First-principles data

Q: What does DFT-PBEsol give for a neutral Co vacancy (6-fold site) in Co2Al5 in P63/mmc (28-atom cell)?
A: The density of electronic states g(E) within roughly 0.4 eV on either side of the Fermi level is 0.289 states/eV per atom.

Task: estimate the DFT-PBEsol result for TaMn2Ge in P4/mmm.
Answer: density of electronic states g(E) within roughly 0.4 eV on either side of the Fermi level 0.813 states/eV per atom, near-E_F spin polarization -47.11 %, G_VRH 114.6 GPa, Young's modulus E in the Hill approximation 296.2 GPa, c11 385.6 GPa and c12 153.3 GPa

Q: What does HISS give for Ga2CuPd3 in P4/mmm?
A: The density of electronic states g(E) within roughly 0.4 eV on either side of the Fermi level is 0.263 states/eV per atom.

Task: estimate the r2SCAN+SOC result for the neutral Ge_i defect in Mg4BaGe3 in P4/mmm (supercell size: 32 atoms).
Answer: density of electronic states g(E) within roughly 0.4 eV on either side of the Fermi level 0.185 states/eV per atom

Task: estimate the DFT-r2SCAN result for the Ta_Nb defect (site 2 of 3) in ZnIr4Nb5 in P4/mmm (substituted fraction x = 1/20).
Answer: density of electronic states g(E) within roughly 0.4 eV on either side of the Fermi level 0.759 states/eV per atom

Task: estimate the MGGAC result for the neutral V_Sb defect (5-fold site) in AgPd4La2Sb3 in P-4m2 (supercell size: 30 atoms).
Answer: density of electronic states g(E) within roughly 0.4 eV on either side of the Fermi level 0.449 states/eV per atom

Q: What does DFT-PBEsol give for La2Y6Ag3Au in I4mm?
A: The density of electronic states g(E) within roughly 0.4 eV on either side of the Fermi level is 1.077 states/eV per atom, the G_VRH is 27.04 GPa, the Young's modulus E in the Hill approximation is 69.04 GPa, the enthalpy of mixing ΔH_mix from the P4/mmm end members LaY3Ag2 and LaY3Au2 is -1.938 meV/atom, the Voigt-Reuss-Hill Poisson ratio ν_VRH is 0.277 and the polycrystalline P-wave velocity is 3.525 km s⁻¹.

Task: estimate the DFT-r2SCAN result for the neutral V_In defect (site 1 of 3) in In5CuPd6 in C2/m (supercell size: 24 atoms).
Answer: density of electronic states g(E) within roughly 0.4 eV on either side of the Fermi level 0.365 states/eV per atom

Task: estimate the DFT-PBEsol result for Pd9MnCr2 in P4/mmm.
Answer: density of electronic states g(E) within roughly 0.4 eV on either side of the Fermi level 1.205 states/eV per atom, near-E_F spin polarization 44.61 % and maximum atom-resolved spin moment 3.884 μ_B

Task: estimate the r2SCAN+rVV10 result for the Ni_Pd defect in FeSi-type AlPd (substituted fraction x = 1/16).
Answer: density of electronic states g(E) within roughly 0.4 eV on either side of the Fermi level 0.265 states/eV per atom

Task: estimate the MS1 result for Si substituting for Al (14-fold site) in NpFe4Al8 in I4/mmm (6.25% Si) (remark: doubtful).
Answer: density of electronic states g(E) within roughly 0.4 eV on either side of the Fermi level 0.795 states/eV per atom, near-E_F spin polarization -62.75 %, net magnetic moment of the simulation cell (spin only) 4.413 μ_B and maximum atom-resolved spin moment 3.720 μ_B

Q: What does DFT-r2SCAN give for the neutral V_Pd defect (site 2 of 3) in Pd3PtFe4 in Cmmm (supercell size: 32 atoms)?
A: The density of electronic states g(E) within roughly 0.4 eV on either side of the Fermi level is 0.641 states/eV per atom, the near-E_F spin polarization is -59.37 %, the net magnetic moment of the simulation cell (spin only) is 55.14 μ_B and the maximum atom-resolved spin moment is 3.190 μ_B.